DFT results

Cr5PdGa6 (Immm, No. 71), (100) surface / r²SCAN / E_surf: 1.23 J/m2
Pd2PtCuHg2 (P4mm), (111) surface / r²SCAN / E_surf: 1.19 J/m2
AcAg3Sc2O6 (P63/mcm, No. 193), (11-20) surface / r²SCAN / E_surf: 0.63 J/m2
PtHg (C2/m, No. 12), (110) surface / r²SCAN / E_surf: 0.83 J/m2
CrF3 (R-3c), (11-26) surface / r²SCAN+U / E_surf: 1.12 J/m2
ThMn2GaGe (I4mm, No. 107), (104) surface / r²SCAN / E_surf: 1.45 J/m2
Na2CoAlO4 (P2/c, No. 13), (111) surface, no spin / r²SCAN / E_surf: 1.51 J/m2
Ti2VGa (Cmcm, No. 63), (010) surface / r²SCAN / E_surf: 1.99 J/m2
BaNdV2O6 (P4/mmm, No. 123), (101) surface / r²SCAN / E_surf: 1.18 J/m2
MnCo2B (Amm2, No. 38), (015) surface / r²SCAN / E_surf: 2.12 J/m2
Sc4PtGa3 (Amm2, No. 38), (104) surface / r²SCAN / E_surf: 1.38 J/m2
Co2ZnSi (P4/mmm, No. 123), (102) surface / r²SCAN / E_surf: 1.98 J/m2